DFT results

Compound; Space group; System; Method; Remark; Surface energy [J/m²]; experiment
trigonal ordered CaZnS₁.₅Se₀.₅(112̄0) slab; P3m1; t_film = 8.3 Å; r2SCAN; doubtful: it includes the strain energy of another functional's geometry; 0.36; -
rhombohedral ordered Sc₀.₅In₀.₅N(112̄0) slab; R3̄m; t_film = 6.6 Å; PBE; -; 1.84; -
tetragonal In₂BP₂As(100) slab; I4̄m2; t_film = 5.7 Å; r2SCAN; doubtful: it includes the strain energy of another functional's geometry; 0.60; -
orthorhombic Si₂CGe(100) slab; Pmn2₁; t_film = 10.0 Å; PBEsol; doubtful: it includes the strain energy of another functional's geometry; 0.72; -
hexagonal Ag₃Zn(0001) slab; P6₃/mmc; t_film = 9.3 Å; WC; doubtful: it includes the strain energy of another functional's geometry; 0.98; -
trigonal InAg₃(101̄0) slab; P3̄m1; t_film = 10.4 Å; PET-OMat-S (machine-learned potential); -; 0.41; -
RhGe; Pnma; (001) surface, 6.5 Å film; r2SCAN+SOC; doubtful: it includes the strain energy of another functional's geometry; 1.69; -
monoclinic ordered Ta₀.₅Nb₀.₅P(010) slab; Pc; t_film = 18.7 Å; PBEsol; -; 2.54; -
Nb2CN; R-3m; (11-20) surface, 6.3 Å film; PBEsol; -; 2.94; -
rhombohedral Sn₄C₃Ge(112̄0) slab; R3m; t_film = 9.4 Å; PBE+D3(BJ); doubtful: it includes the strain energy of another functional's geometry; 1.15; -
orthorhombic ZrHfN(100) slab; Pmn2₁; t_film = 4.9 Å; SevenNet-l3i5 (machine-learned potential); -; 1.45; -
rhombohedral Cu₃InO₂(0001) slab; R3̄m; t_film = 6.5 Å; PBE+D3; doubtful: it includes the strain energy of another functional's geometry; 0.38; -
Cu3Ti-type SnCu₃(100) slab; -; t_film = 4.3 Å; LDA; doubtful: it includes the strain energy of another functional's geometry; 1.54; -
orthorhombic ordered In₀.₈Al₀.₂P(100) slab; Imm2; t_film = 6.2 Å; PET-OMAD-S (machine-learned potential); -; 0.78; -
rhombohedral NbTiCN(112̄0) slab; R3m; t_film = 7.7 Å; vdW-DF-C09; doubtful: it includes the strain energy of another functional's geometry; 3.51; -
rhombohedral ordered In₀.₂Ga₀.₈P(112̄0) slab; R3m; t_film = 3.9 Å; LDA; doubtful: it includes the strain energy of another functional's geometry; 0.77; -
trigonal Al₂AsBi(112̄0) slab; P3m1; t_film = 12.8 Å; MACE-MPA-0 (machine-learned potential); -; 0.28; -
rock-salt zirconium monocarbide(001) slab; Fm3̄m; t_film = 11.8 Å; LDA; doubtful: it includes the strain energy of another functional's geometry; 1.98; ZrC (Fm-3m): mean surface energy = 0.9 J/m²
hexagonal Rh₃W(0001) slab; P6₃/mmc; t_film = 6.6 Å; PET-OMAD-S (machine-learned potential); -; 2.50; -
cryolite-type ScNa₃Cl₆(010) slab; -; t_film = 10.8 Å; MACE-MPA-0 (machine-learned potential); -; 0.28; -
orthorhombic ordered Hf₀.₅Zr₀.₅N(001) slab; Pmmn; t_film = 5.5 Å; PBE; -; 1.91; -
hexagonal InPtLa(101̄0) slab; P6̄2m; t_film = 13.4 Å; PBE; -; 1.03; -
rhombohedral CoRh(101̄0) slab; R3̄m; t_film = 3.8 Å; PBE; -; 2.25; -
monoclinic Mo₂WTa₂(100) slab; C2/m; t_film = 19.4 Å; AM05; doubtful: it includes the strain energy of another functional's geometry; 3.39; -